DFT results

Within DD-PBE0 on HSE06 geometries, Ag_Zr in monoclinic O2Zr (charge -2, spin 1/2, about C1 symmetry, nucleus: O with 2 Zr at 1.97 to 2.09 Å and 1 Ag at 2.08 Å, 2.08 Å from the atom with the most spin) is found to have a ¹⁷O Fermi contact term of -53.5 MHz, a ¹⁷O dipolar hyperfine coupling T (A∥ = a_iso + 2T) of -17.7 MHz, a ¹⁷O NQCC of -3.13 MHz and a N↑ − N↓ in the atom's Voronoi cell of 0.106 electrons.

Within PBEsol on HSE06 geometries, the Zn_Al–Cl_O pair in α-Al2O3 (charge +1, spin 1/2, about C1 symmetry, nucleus: O with 3 Al at 1.87 to 2.03 Å, with the most spin) is found to have a ¹⁷O Fermi contact term of -27.1 MHz, a ¹⁷O dipolar hyperfine coupling T (A∥ = a_iso + 2T) of -85.6 MHz, a ¹⁷O NQCC of -7.85 MHz and a N↑ − N↓ in the atom's Voronoi cell of 0.552 electrons.

Within PBEsol on HSE06 geometries, the S_O–Ca_Hf pair in monoclinic HfO2 (charge -1, spin 1/2, on the O site with 3 Hf at a mean 2.08 Å, about C1 symmetry, nucleus: O with 3 Hf at 2.09 to 2.20 Å and 1 Ca at 2.35 Å, 2.94 Å from the atom with the most spin) (remark: this charge is never the stable one) is found to have a ¹⁷O Fermi contact term of -11.1 MHz, a ¹⁷O dipolar hyperfine coupling T (A∥ = a_iso + 2T) of -6.23 MHz, a ¹⁷O NQCC of 0.62 MHz and a N↑ − N↓ in the atom's Voronoi cell of 0.043 electrons.